{"compound": "monoclinic rhodium gallium selenide RhGaSe3", "space_group": "P2_1/m, no. 11", "system": "two-dimensional structure, 1 ML", "method": "PBEsol+DMFT", "largest lasting moment of a d shell in the paramagnet [μB]": 0.000, "largest instantaneous moment of a d shell [μB]": 1.165}
{"compound": "Zr6O3N", "space_group": "R3", "method": "BLYP", "density of states within about 0.4 eV of the Fermi level [states/eV per atom]": 0.422}
{"compound": "hexagonal strontium copper germanide SrCuGe (11-20)", "space_group": "P-6m2, no. 187", "system": "film 12.5 angstroms in thickness", "method": "r2SCAN+D3(BJ)+SOC", "work function [eV]": 3.5}
{"compound": "tetragonal Mg-Sc-Ru-Al compound MgSc2Ru4Al", "space_group": "P4/mmm, no. 123", "system": "neutral vacant Ru site, supercell size: 32 atoms", "method": "HSE12s", "density of states within about 0.4 eV of the Fermi level [states/eV per atom]": 0.595}